Simulation summary

Compound, Case, Theory, Result
orthorhombic perovskite CaCrO3, "bands: r2scan, kelvin: 600", "r2SCAN+DMFT on the frontier bands at 600 K, paramagnetic", "long-time local moment mz (frontier-band DMFT, PM phase) 1.9 μB"
rock-salt tantalum carbide, -, "the Boltzmann equation for a metal (r2SCAN, scaled by Ziman's formula, with PBEsol's spin-orbit correction)", phonon contribution to the resistivity at 77 K from Ziman's formula with the r2SCAN functional and any spin-orbit coupling (SOC) correction 3.29 uOhm cm